reaction Ti(N(CH3)2)(NH3)(Cp)* → Ti(N(CH3)2)(NH2)(Cp)* + H* on N/Ti-terminated TiN(100) by RPBE//rev-vdW-DF2 -> energy barrier for the surface reaction from the adsorbed initial state 0.40 eV